Simulation summary

## MgO (magnesia), germanium substituting for magnesium, defect conc. 1E20/cm³, charge 0
r²SCAN + T-matrix and Boltzmann transport results
remark: this method missed its lab check
average phonon-defect scattering rate at 2 THz due to the mass difference only: 0.45 ns⁻¹
average phonon-defect scattering rate at 3 THz due to the mass difference only: 3.5 ns⁻¹
average phonon-defect scattering rate at 4 THz due to the mass difference only: 24 ns⁻¹
average phonon-defect scattering rate at 6 THz due to the mass difference only: 170 ns⁻¹
average phonon-defect scattering rate at 8 THz due to the mass difference only: 35 ns⁻¹
average phonon-defect scattering rate at 12 THz due to the mass difference only: 19 ns⁻¹

## 4H-SiC (P63mc), H on C's site, 4H polytype, quasi-cubic (k) C site, charge +1, H relaxed off the site, no free-carrier scattering, 1e20 defects/cm³
PBEsol (partly with r²SCAN force constants) + T-matrix and Boltzmann transport results
remark: the same calculation in r2SCAN missed its lab check on dopants that give free carriers; from a small supercell, whose images affect the defect strongly; rough, as an atom is too loosely held to be harmonic
average phonon-defect scattering rate at 2 THz due to the mass difference only: 0.012 ns⁻¹
average phonon-defect scattering rate at 3 THz due to the mass difference only: 0.059 ns⁻¹
average phonon-defect scattering rate at 4 THz due to the mass difference only: 0.18 ns⁻¹
average phonon-defect scattering rate at 6 THz due to the mass difference only: 0.92 ns⁻¹
average phonon-defect scattering rate at 8 THz due to the mass difference only: 3.4 ns⁻¹
average phonon-defect scattering rate at 12 THz due to the mass difference only: 5.7 ns⁻¹

## zinc blende boron phosphide (F-43m, cubic), silicon substituting for boron, defect charge +1, concentration 1e20 cm⁻³, carrier-phonon scattering not included
PBEsol (partly with r²SCAN force constants) + T-matrix and Boltzmann transport results
remark: the same calculation in r2SCAN missed its lab check on dopants that give free carriers
average phonon-defect scattering rate at 1.5 THz due to the mass difference only: 0.012 ns⁻¹
average phonon-defect scattering rate at 2 THz due to the mass difference only: 0.040 ns⁻¹
average phonon-defect scattering rate at 3 THz due to the mass difference only: 0.23 ns⁻¹
average phonon-defect scattering rate at 4 THz due to the mass difference only: 0.92 ns⁻¹
average phonon-defect scattering rate at 6 THz due to the mass difference only: 12 ns⁻¹
average phonon-defect scattering rate at 8 THz due to the mass difference only: 26 ns⁻¹

## beta-gallium(III) oxide (C2/m, monoclinic), sodium substituting for gallium, Ga_oct site, charge state -2, n_def = 1 × 10²⁰ cm⁻³, scattering by free carriers not included
r²SCAN + T-matrix and Boltzmann transport results
remark: this method missed its lab check on dopants that give free carriers
average phonon-defect scattering rate at 1.5 THz due to the mass difference only: 0.17 ns⁻¹
average phonon-defect scattering rate at 2 THz due to the mass difference only: 0.59 ns⁻¹
average phonon-defect scattering rate at 3 THz due to the mass difference only: 2.4 ns⁻¹
average phonon-defect scattering rate at 4 THz due to the mass difference only: 12 ns⁻¹
average phonon-defect scattering rate at 6 THz due to the mass difference only: 43 ns⁻¹

## wurtzite AlN (P63mc), Pt on Al's site, charge -3, Pt relaxed off the site, no free-carrier scattering, 1e20 defects/cm³
PBEsol (partly with r²SCAN force constants) + T-matrix and Boltzmann transport results
remark: the same calculation in r2SCAN missed its lab check on dopants that give free carriers
average phonon-defect scattering rate at 2 THz due to the mass difference only: 11 ns⁻¹
average phonon-defect scattering rate at 3 THz due to the mass difference only: 270 ns⁻¹
average phonon-defect scattering rate at 4 THz due to the mass difference only: 380 ns⁻¹
average phonon-defect scattering rate at 6 THz due to the mass difference only: 70 ns⁻¹
average phonon-defect scattering rate at 8 THz due to the mass difference only: 65 ns⁻¹
average phonon-defect scattering rate at 12 THz due to the mass difference only: 73 ns⁻¹

## GaAs (gallium(III) arsenide), phosphorus substituting for gallium, defect conc. 1E20/cm³, charge 0
PBEsol (partly with r²SCAN force constants) + T-matrix and Boltzmann transport results
remark: the same calculation in r2SCAN missed its lab check; from a small supercell, whose images affect the defect strongly; the force constants are rough
average phonon-defect scattering rate at 0.5 THz due to the mass difference only: 0.0041 ns⁻¹
average phonon-defect scattering rate at 1 THz due to the mass difference only: 0.078 ns⁻¹
average phonon-defect scattering rate at 1.5 THz due to the mass difference only: 0.61 ns⁻¹
average phonon-defect scattering rate at 2 THz due to the mass difference only: 3.9 ns⁻¹
average phonon-defect scattering rate at 3 THz due to the mass difference only: 22 ns⁻¹
average phonon-defect scattering rate at 4 THz due to the mass difference only: 3.2 ns⁻¹

## zinc-blende InP (F-43m), Ag on In's site, charge -2, no free-carrier scattering, 1e20 defects/cm³
PBEsol (partly with r²SCAN force constants) + T-matrix and Boltzmann transport results
remark: the same calculation in r2SCAN missed its lab check on dopants that give free carriers; the change in the bonds probably reaches beyond the atoms calculated
average phonon-defect scattering rate at 0.5 THz due to the mass difference only: 0.00022 ns⁻¹
average phonon-defect scattering rate at 1 THz due to the mass difference only: 0.0055 ns⁻¹
average phonon-defect scattering rate at 1.5 THz due to the mass difference only: 0.080 ns⁻¹
average phonon-defect scattering rate at 2 THz due to the mass difference only: 0.47 ns⁻¹
average phonon-defect scattering rate at 3 THz due to the mass difference only: 0.067 ns⁻¹

## cubic boron nitride, phosphorus substituting for nitrogen, defect conc. 1E20/cm³, charge 0
PBEsol (partly with r²SCAN force constants) + T-matrix and Boltzmann transport results
remark: the same calculation in r2SCAN missed its lab check
average phonon-defect scattering rate at 3 THz due to the mass difference only: 0.045 ns⁻¹
average phonon-defect scattering rate at 4 THz due to the mass difference only: 0.15 ns⁻¹
average phonon-defect scattering rate at 6 THz due to the mass difference only: 0.96 ns⁻¹
average phonon-defect scattering rate at 8 THz due to the mass difference only: 4.2 ns⁻¹
average phonon-defect scattering rate at 12 THz due to the mass difference only: 57 ns⁻¹
average phonon-defect scattering rate at 16 THz due to the mass difference only: 69 ns⁻¹

## c-indium(III) oxide, yttrium substituting for indium, In position of site symmetry C2, charge state 0, defect density 1E20/cm³
PBEsol (partly with r²SCAN force constants) + T-matrix and Boltzmann transport results
remark: the same calculation in r2SCAN missed its lab check
average phonon-defect scattering rate at 0.5 THz due to the mass difference only: 0.00086 ns⁻¹
average phonon-defect scattering rate at 1 THz due to the mass difference only: 0.014 ns⁻¹
average phonon-defect scattering rate at 1.5 THz due to the mass difference only: 0.072 ns⁻¹
average phonon-defect scattering rate at 2 THz due to the mass difference only: 0.25 ns⁻¹
average phonon-defect scattering rate at 3 THz due to the mass difference only: 1.7 ns⁻¹
average phonon-defect scattering rate at 4 THz due to the mass difference only: 6.1 ns⁻¹

## diamond cubic Si (Fd-3m), Mn on Si's site, neutral, 3 unpaired electrons, 1e20 defects/cm³
r²SCAN + T-matrix and Boltzmann transport results
remark: this method missed its lab check; leaves out scattering by the defect's spin or reorientation; rough, as its electronic state depends on the k-points; sensitive to a small gap between the defect's levels
average phonon-defect scattering rate at 1 THz due to the mass difference only: 0.025 ns⁻¹
average phonon-defect scattering rate at 1.5 THz due to the mass difference only: 0.15 ns⁻¹
average phonon-defect scattering rate at 2 THz due to the mass difference only: 0.57 ns⁻¹
average phonon-defect scattering rate at 3 THz due to the mass difference only: 7.3 ns⁻¹
average phonon-defect scattering rate at 4 THz due to the mass difference only: 40 ns⁻¹
average phonon-defect scattering rate at 6 THz due to the mass difference only: 23 ns⁻¹

## diamond (carbon), nickel at a substitutional site, q = +1, 1 unpaired spin, defect density 1e20 cm⁻³, without phonon-carrier scattering
r²SCAN + T-matrix and Boltzmann transport results
remark: this method missed its lab check on dopants that give free carriers; leaves out scattering by the defect's spin or reorientation; rough, as its spin state depends on the k-points; rough, as a distortion around the defect is nearly unstable
average phonon-defect scattering rate at 4 THz due to the mass difference only: 0.82 ns⁻¹
average phonon-defect scattering rate at 6 THz due to the mass difference only: 6.3 ns⁻¹
average phonon-defect scattering rate at 8 THz due to the mass difference only: 41 ns⁻¹
average phonon-defect scattering rate at 12 THz due to the mass difference only: 350 ns⁻¹
average phonon-defect scattering rate at 16 THz due to the mass difference only: 87 ns⁻¹
average phonon-defect scattering rate at 24 THz due to the mass difference only: 74 ns⁻¹

## GaN (gallium(III) nitride), hafnium substituting for gallium, defect charge +1, concentration 1e20 cm⁻³, carrier-phonon scattering not included
r²SCAN + T-matrix and Boltzmann transport results
remark: this method missed its lab check on dopants that give free carriers
average phonon-defect scattering rate at 1 THz due to the mass difference only: 0.12 ns⁻¹
average phonon-defect scattering rate at 1.5 THz due to the mass difference only: 0.77 ns⁻¹
average phonon-defect scattering rate at 2 THz due to the mass difference only: 3.4 ns⁻¹
average phonon-defect scattering rate at 3 THz due to the mass difference only: 61 ns⁻¹
average phonon-defect scattering rate at 4 THz due to the mass difference only: 83 ns⁻¹
average phonon-defect scattering rate at 6 THz due to the mass difference only: 32 ns⁻¹

## zinc-blende AlP (F-43m), Sb on P's site, neutral, 1e20 defects/cm³
HSE06 (partly with r²SCAN force constants) + T-matrix and Boltzmann transport results
remark: the same calculation in r2SCAN missed its lab check
average phonon-defect scattering rate at 1 THz due to the mass difference only: 0.46 ns⁻¹
average phonon-defect scattering rate at 1.5 THz due to the mass difference only: 3.4 ns⁻¹
average phonon-defect scattering rate at 2 THz due to the mass difference only: 20 ns⁻¹
average phonon-defect scattering rate at 3 THz due to the mass difference only: 210 ns⁻¹
average phonon-defect scattering rate at 4 THz due to the mass difference only: 72 ns⁻¹
average phonon-defect scattering rate at 6 THz due to the mass difference only: 50 ns⁻¹

## ZnO (zinc(II) oxide), fluorine substituting for oxygen, defect charge +1, concentration 1e20 cm⁻³, carrier-phonon scattering not included
HSE06 (partly with r²SCAN force constants) + T-matrix and Boltzmann transport results
remark: the same calculation in r2SCAN missed its lab check on dopants that give free carriers
average phonon-defect scattering rate at 1.5 THz due to the mass difference only: 0.0015 ns⁻¹
average phonon-defect scattering rate at 2 THz due to the mass difference only: 0.0045 ns⁻¹
average phonon-defect scattering rate at 3 THz due to the mass difference only: 0.035 ns⁻¹
average phonon-defect scattering rate at 4 THz due to the mass difference only: 0.035 ns⁻¹

## zinc blende boron arsenide, tungsten substituting for boron, q = -1, W relaxed off-site to a vacancy–interstitial-like geometry, no electron–phonon scattering, defect density 1e20 cm⁻³
r²SCAN + T-matrix and Boltzmann transport results
remark: this method missed its lab check on dopants that give free carriers; rough, as its electronic state depends on the k-points
average phonon-defect scattering rate at 1.5 THz due to the mass difference only: 1.8 ns⁻¹
average phonon-defect scattering rate at 2 THz due to the mass difference only: 9.3 ns⁻¹
average phonon-defect scattering rate at 3 THz due to the mass difference only: 240 ns⁻¹
average phonon-defect scattering rate at 4 THz due to the mass difference only: 93 ns⁻¹
average phonon-defect scattering rate at 6 THz due to the mass difference only: 41 ns⁻¹
average phonon-defect scattering rate at 8 THz due to the mass difference only: 65 ns⁻¹

## monoclinic hafnia (P2_1/c, monoclinic), phosphorus substituting for hafnium, q = +1, P relaxed off-site, no electron–phonon scattering, defect density 1e20 cm⁻³
PBEsol (partly with r²SCAN force constants) + T-matrix and Boltzmann transport results
remark: the same calculation in r2SCAN missed its lab check on dopants that give free carriers; the host's anharmonic force constants fit less well than usual
average phonon-defect scattering rate at 1.5 THz due to the mass difference only: 0.73 ns⁻¹
average phonon-defect scattering rate at 2 THz due to the mass difference only: 2.2 ns⁻¹
average phonon-defect scattering rate at 3 THz due to the mass difference only: 12 ns⁻¹
average phonon-defect scattering rate at 4 THz due to the mass difference only: 37 ns⁻¹
average phonon-defect scattering rate at 6 THz due to the mass difference only: 51 ns⁻¹
average phonon-defect scattering rate at 8 THz due to the mass difference only: 21 ns⁻¹

## ZnInGaO4 (indium gallium zinc oxide) (R3m, rhombohedral), antimony substituting for indium, ordered structure, +2 charge state, defect concentration 1×10²⁰ cm⁻³, electron-phonon scattering neglected
r²SCAN + T-matrix and Boltzmann transport results
remark: this method missed its lab check on dopants that give free carriers; the real, disordered material conducts heat much less well
average phonon-defect scattering rate at 0.5 THz due to the mass difference only: 5.7e-05 ns⁻¹
average phonon-defect scattering rate at 1 THz due to the mass difference only: 0.00090 ns⁻¹
average phonon-defect scattering rate at 1.5 THz due to the mass difference only: 0.0054 ns⁻¹
average phonon-defect scattering rate at 2 THz due to the mass difference only: 0.019 ns⁻¹
average phonon-defect scattering rate at 3 THz due to the mass difference only: 1.3 ns⁻¹
average phonon-defect scattering rate at 4 THz due to the mass difference only: 0.46 ns⁻¹

## wurtzite beryllia (P6_3mc, hexagonal), chromium substituting for beryllium, charge state -1, 5 unpaired electrons, free-carrier scattering neglected, defect concentration 1 × 10²⁰ cm⁻³
r²SCAN + T-matrix and Boltzmann transport results
remark: this method missed its lab check on dopants that give free carriers; leaves out scattering by the defect's spin or reorientation
average phonon-defect scattering rate at 3 THz due to the mass difference only: 1.6 ns⁻¹
average phonon-defect scattering rate at 4 THz due to the mass difference only: 7.4 ns⁻¹
average phonon-defect scattering rate at 6 THz due to the mass difference only: 150 ns⁻¹
average phonon-defect scattering rate at 8 THz due to the mass difference only: 170 ns⁻¹
average phonon-defect scattering rate at 12 THz due to the mass difference only: 53 ns⁻¹
average phonon-defect scattering rate at 16 THz due to the mass difference only: 69 ns⁻¹